First-principles data

Crystal, Space group, Functional, Result
TaZn2, Fd-3m, r2SCAN, interband part of Im ε(ω) at a photon energy of 0.5 eV 40; interband part of Im ε(ω) at a photon energy of 0.75 eV 32; interband part of Im ε(ω) at a photon energy of 1 eV 41; interband part of Im ε(ω) at a photon energy of 1.25 eV 45; interband part of Im ε(ω) at a photon energy of 1.5 eV 24; interband part of Im ε(ω) at a photon energy of 2 eV 17
SrCaSn6, P4/mmm, r2SCAN, interband part of Im ε(ω) at a photon energy of 3 eV 5.7; interband part of Im ε(ω) at a photon energy of 5 eV 5.0
AuGaSn, P-1, r2SCAN, interband part of Im ε(ω) at a photon energy of 3 eV 16; interband part of Im ε(ω) at a photon energy of 5 eV 4.1
La2Ni3, Cmce, r2SCAN, interband part of Im ε(ω) at a photon energy of 3 eV 16; interband part of Im ε(ω) at a photon energy of 5 eV 6.7
thiospinel CuIr2S4, -, r2SCAN, interband part of Im ε(ω) at a photon energy of 3 eV 13; interband part of Im ε(ω) at a photon energy of 5 eV 6.1
ScAu6In, C2/m, r2SCAN, interband part of Im ε(ω) at a photon energy of 3 eV 13; interband part of Im ε(ω) at a photon energy of 5 eV 5.9
SrZn2GaSi, I4mm, r2SCAN, interband part of Im ε(ω) at a photon energy of 0.5 eV 21; interband part of Im ε(ω) at a photon energy of 0.75 eV 16; interband part of Im ε(ω) at a photon energy of 1 eV 10; interband part of Im ε(ω) at a photon energy of 1.25 eV 12; interband part of Im ε(ω) at a photon energy of 1.5 eV 18; interband part of Im ε(ω) at a photon energy of 2 eV 19
PrB6, Pm-3m, r2SCAN, interband part of Im ε(ω) at a photon energy of 3 eV 5.2; interband part of Im ε(ω) at a photon energy of 5 eV 9.1
Pt6InAs, P4/mmm, r2SCAN, interband part of Im ε(ω) at a photon energy of 3 eV 23; interband part of Im ε(ω) at a photon energy of 5 eV 8.1
MgAu8In2, C2/m, r2SCAN, interband part of Im ε(ω) at a photon energy of 3 eV 7.0; interband part of Im ε(ω) at a photon energy of 5 eV 4.3
Pt12GaSn3, P4/mmm, r2SCAN, interband part of Im ε(ω) at a photon energy of 3 eV 18; interband part of Im ε(ω) at a photon energy of 5 eV 8.3
Y3GaC, Imma, r2SCAN, interband part of Im ε(ω) at a photon energy of 0.5 eV 18; interband part of Im ε(ω) at a photon energy of 0.75 eV 17; interband part of Im ε(ω) at a photon energy of 1 eV 18; interband part of Im ε(ω) at a photon energy of 1.25 eV 20; interband part of Im ε(ω) at a photon energy of 1.5 eV 20; interband part of Im ε(ω) at a photon energy of 2 eV 16